{"formula": "K3Sc3HfSe8", "sg": "R-3m", "xc": "r²SCAN+rVV10", "hole effective mass in the ab plane [m_e]": 0.38, "hole effective mass along [001] [m_e]": 7.6}
{"formula": "Cs3Sm3ZrS8", "sg": "R-3m", "xc": "r²SCAN+rVV10", "hole effective mass in the ab plane [m_e]": 0.64, "hole effective mass along [001] [m_e]": 11}
{"formula": "NaTl2NbSe4", "sg": "I-4", "xc": "r²SCAN+rVV10", "hole effective mass in the ab plane [m_e]": 2.6, "hole effective mass along [001] [m_e]": 4.1}
{"formula": "Na2RuBr6", "sg": "P21/c", "xc": "r²SCAN+rVV10", "hole effective mass at 18° from the a axis [m_e]": 3.1, "hole effective mass at 18° from the c* axis [m_e]": 13}
{"formula": "NaCaHoH6", "sg": "P-6", "xc": "DFT (r2SCAN)", "hole effective mass in the ab plane [m_e]": 2.0, "hole effective mass along [001] [m_e]": 1.4}
{"formula": "Zn2PN3", "sg": "Cmc21", "xc": "DFT (r2SCAN)", "hole effective mass along [100] [m_e]": 0.65, "m_h* (∥ b) [m_e]": 0.78, "hole effective mass along [001] [m_e]": 2.0}
{"formula": "CaAl2Si2-type BaCd2As2", "xc": "r²SCAN+rVV10", "hole effective mass in the ab plane [m_e]": 0.29, "hole effective mass along [001] [m_e]": 0.61}
{"formula": "KLi2AsS4", "sg": "I-42m", "xc": "DFT (r2SCAN)", "hole effective mass in the ab plane [m_e]": 2.5, "hole effective mass along [001] [m_e]": 2.1}